compound; symmetry; method; remark; total magnetic moment per atom [μB/atom]; observed
orthorhombic NpRu6Ga5; Cmmm; DFT-r2SCAN; -; 0.11; -
orthorhombic Ti8CN3; Cmmm; DFT-r2SCAN; -; 0.00; -
Ag16Ga7Al8VS32; I-4; r2SCANh; the magnetic order is undecided; 0.03; -
orthorhombic KGeON; Pca21; DFT-r2SCAN; -; 0.00; -
orthorhombic Y5Sb4Se; Immm; DFT-r2SCAN; -; 0.00; -
triclinic Fe4Ti2O9; P-1; r2SCAN+U; -; 0.00; -
tetragonal La5PS4; I4/mmm; r2SCAN+rVV10; -; 0.00; -
CuAu2; I4/mmm; DFT-r2SCAN; -; 0.00; -
Y2MgNi2; P4/mbm; DFT-r2SCAN; -; 0.00; -
monoclinic Sr2AgIn3; Cm; DFT-r2SCAN; -; 0.00; -
GaS; R-3m; rev-vdW-DF2; -; 0.00; -
Mn2Co; I4/mmm; DFT-r2SCAN; -; 0.00; -
monoclinic BaIrO3; C2/c; r2SCAN+rVV10; the magnetic order is undecided; 0.19; BaIrO3 (9R, C2/m): saturation moment per atom 0.006 μB (single crystal, weak ferromagnetism, approximate, below Tc)
monoclinic RbCaVO4; P21/m; DFT-r2SCAN; -; 0.00; -
tetragonal K2Na4Fe2O5; P42/mnm; r2SCAN+U; -; 0.00; -
tetragonal Sc2FeIr5B2; P4/mbm; DFT-r2SCAN; -; 0.46; -